Calculated properties

compound, symmetry, case, functional, remark, result
hybrid organosilica glass (SiCOH) with CH2 substituted for one in four bridging oxygens (simulation cell Si32C16O48H32), -, "one NH3 molecule, at the bottleneck of one simulation cell, within a ring of 9 Si, 3 C and 6 O, centered 2.07 Å from the nearest atom of the unperturbed glass, shortest contact H···O 1.94 Å", PBE0-D3(BJ) on r²SCAN+rVV10 geometries, not checked against measurements; the glass is a bond-switching model, "barrier to permeation (highest point of the easiest path through the glass, relative to the free gas) 0.29 eV; barrier to diffusion (highest point of the easiest path through the glass, relative to the lowest site) 0.78 eV"
Ir (iridium), "Fm-3m, No. 225", "relaxed [111] tensile loading at a fixed hydrostatic pressure of −2 GPa, stress and strain measured from equilibrium at that pressure", r²SCAN, past the first instability in r2SCAN, "lowest phonon frequency (over a small supercell's wavevectors without the translations, negative if imaginary, at 7.5% tensile strain) -0.45 THz; lowest phonon frequency (over a small supercell's wavevectors without the translations, negative if imaginary, at 12.5% tensile strain) -2.62 THz"
ClO2 + F channel of gas-phase ClO2F dissociation, -, -, B2GP-PLYP-D3(BJ)//ωB97X-D3(BJ), not checked against measurements, bond dissociation energy at 0 K 2.00 eV
naldrettite (Pd2Sb), -, "r2SCAN-relaxed structure, a < c < b", r²SCAN+SOC + Boltzmann transport with a constant relaxation time, the same calculation in r2SCAN missed its lab check on Hall coefficients for a constant mean free path; a component's sign depends on the scattering that is assumed, ordinary weak-field Hall coefficient at 295 K (negative if electron-like) (field along a) -13.6 ×10⁻¹⁰ m³/C; ordinary weak-field Hall coefficient at 295 K (negative if electron-like) (field along b) 1.83 ×10⁻¹⁰ m³/C; ordinary weak-field Hall coefficient at 295 K (negative if electron-like) (field along c) -4.89 ×10⁻¹⁰ m³/C; ordinary weak-field Hall coefficient at 295 K (negative if electron-like) (averaged over directions) -5.54 ×10⁻¹⁰ m³/C
clean (0001) facet of α-phase Al2O3, -, "ordered monolayer of the sulfonic acid C10H5F17O3S (R-SO3H → RSO3* + H*, R = 1H,1H,2H,2H-perfluorodecyl, H* on a surface anion), grafting density 2.04 molecules/nm², 2 per simulation cell", r²SCAN+rVV10 on rev-vdW-DF2 geometries, "not checked against measurements; a surface atom has sunk, which raises the work function, and another form may be as low", "reaction energy per molecule (from the uncoated surface and the gas, negative if favourable) -3.96 eV"
"NH2(ads) layer on C49-TiSi2(021) (Si-term., a < c < b)", -, 1.36 nm² surface supercell, rev-vdW-DF2, "not checked against measurements; the surface itself rearranges; may be far too high, as forms that rebuild the surface were set aside", "mean formation energy per adsorbate (16.2 per nm², against NH3(g) and H2(g)) -0.20 eV"
"isolated Ge_ad on θ-TaN(0001) (clean, Ta termination)", -, -, r²SCAN+rVV10, this method missed its lab check on barriers; the program warned about an electronic state; the slab's magnetism may be an artefact, hopping diffusion barrier in the easiest direction 0.296 eV
"amorphous mixed oxide of indium, gallium and zinc in the atomic proportions 1:1:2", -, "O atom (bonded to 4 In; 3.65 Å from the defect) at an O vacancy (charge 0; the missing O was bonded to 2 In and 2 Zn; nearest metals Zn at 1.7 Å, In at 1.7 Å, In at 2.3 Å, Zn at 3.0 Å and Ga at 3.5 Å)", r²SCAN, such values missed their lab check; a learned potential made the glass; the structure isn't a minimum in HSE06, quadrupole coupling C_Q of ¹⁷O -2.47 MHz; field-gradient asymmetry η 0.13